First-principles data

compound; symmetry; system; method; remark; result
L12-ordered Fe3Pt; -; +2% isotropic strain within the (001) plane; EAM (force field); -; frequency of the lowest Γ-point optical mode (negative values denote imaginary frequencies) 134.2 1/cm
Ag2BiAsS4; C2/m; -; hybrid DFT (HSE06); -; calculated energy gap 0.5 eV
LaSrBi; Imm2; -; DFT-PBEsol; -; average DOS within approximately ±0.2 eV of the Fermi level 1.123 states/eV per atom
TlCaLaMoO6; F-43m; -; DFT (LDA); doubtful: it includes the strain energy of another functional's geometry; E_form -2.5 eV/atom
AgHF2; R-3m; -; HSE06@PBE; -; calculated energy gap 3.5 eV
HoB2; P6/mmm; -2% biaxial strain in the (0001) plane; MACE-MPA-0 (machine-learned potential); -; "strain energy 12.43 meV per atom; mean in-plane stress σ∥ (positive = tensile) -8.701 GPa"
Hf3NbO8; Pm-3m; under 4.5 GPa; DFT (r2SCAN); -; volume per atom 10 Å³/atom
SrSnHfZrO6; R3m; -1.5% isotropic strain within the (0001) plane; DFT-PBE; -; "directional harmonic mean hole mass ⟨1/mh*⟩⁻¹ 1.181 m_e; strain energy 5.865 meV per atom; mean in-plane stress σ∥ (positive = tensile) -4.116 GPa"